Computed values

wurtzite AlN with Zn on 16.7% of the cation sites and Hf on 16.7% of the cation sites, (0001) film at +3% biaxial strain, one quasi-random Al32Zn8Hf8N48 cell, lowest unconstrained path found for polarization reversal in 48 formula units / HSE06 on r2SCAN+rVV10 geometries (remark: not checked against measurements) / energy barrier for polarization reversal: 56.3 meV per formula unit
Zn and W co-doped wurtzite GaN (12.5% and 4.17% of cation sites, respectively), zero stress, single Ga40Zn6W2N48 SQS, homogeneous polarization switching via the nonpolar h-BN-like phase / DFT-r2SCAN (remark: not checked against measurements) / energy barrier for polarization reversal: 375.5 meV per formula unit / ΔE between final and initial polarization states, E_final − E_initial, with dopants kept on their original sites: 4.4 meV per formula unit / spontaneous polarization Ps (half the switched charge along c): 131.1 μC/cm²